PBEsol gives GeSiO4 (P-421m) a direction-averaged hole mass mh (harmonic mean) of 1.275 m0.
LDA gives Ag3SnP7 (P21/m) a direction-averaged hole mass mh (harmonic mean) of 0.513 m0.
r2SCAN gives Pb3HfTi2O9 (P4mm) (remark: doubtful: it relaxed to a cell whose proportions differ from the given one's by over 8%) a direction-averaged hole mass mh (harmonic mean) of 0.543 m0.
PBE gives ZrGeO4 (P-421m) a direction-averaged hole mass mh (harmonic mean) of 2.024 m0.
r2SCAN predicts that YLaSiGeO7 (P1) (biaxially strained by +1.2% in the (010) plane) (remark: doubtful) has a direction-averaged hole mass mh (harmonic mean) of 2.569 m0.
PBE gives Ba2BiNbO6 (Pmm2) (remark: doubtful) a direction-averaged hole mass mh (harmonic mean) of 0.927 m0.
PBEsol gives CaZn3O4 (R3m) (-3.6% strain along [11-20], no Poisson relaxation) a direction-averaged hole mass mh (harmonic mean) of 0.809 m0, an E_strain of -1.347 meV/atom and a uniaxial stress σ (positive in tension) of 0.991 GPa.
PBE gives m-ZrO2 (biaxially strained by +3% in the (001) plane) (remark: doubtful) a direction-averaged hole mass mh (harmonic mean) of 2.604 m0.
PBE gives MgZn7O8 (Pm) (+0.8% [010] uniaxial strain) a direction-averaged hole mass mh (harmonic mean) of 0.545 m0, an E_strain of 0.287 meV/atom and a uniaxial stress σ (positive in tension) of 0.954 GPa.
revTPSS predicts that an isolated sheet of GeSe (uniaxial strain εxx = +1.5%, x ∥ shortest lattice vector) has a direction-averaged hole mass mh (harmonic mean) of 0.117 m0.
PBE predicts that Rb2KInF6 (Fm-3m) (biaxially strained by +2.4% in the (001) plane) (remark: doubtful) has a direction-averaged hole mass mh (harmonic mean) of 2.346 m0.
GFN1-xTB (tight binding) gives MoSeS (P-6m2) (biaxially strained by -0.75% in the (0001) plane) (remark: doubtful: it relaxed to a cell whose proportions differ from the given one's by over 8%) a direction-averaged hole mass mh (harmonic mean) of 1.190 m0, an E_strain of 1.148 meV/atom and an average in-plane stress (σxx + σyy)/2 (tensile > 0) of -1.301 GPa.
PBEsol predicts that an isolated sheet of BiSbTe3 (biaxial in-plane strain ε = +1.5%) has a direction-averaged hole mass mh (harmonic mean) of 0.651 m0, an E_strain of 3.200 meV/atom and a mean in-plane stress (σxx + σyy)/2 (negative in compression) of 1.052 N/m.
r2SCAN gives Al3P2As (Imm2) a direction-averaged hole mass mh (harmonic mean) of 0.335 m0.
PBEsol+U gives ZnAl2O4 spinel (Fd-3m) (-2.4% biaxial strain in the (001) plane) a direction-averaged hole mass mh (harmonic mean) of 1.212 m0.
PBEsol predicts that K2NaGaAs2 (Ibam) (-3% biaxial strain in the (001) plane) (remark: doubtful) has a direction-averaged hole mass mh (harmonic mean) of 0.375 m0.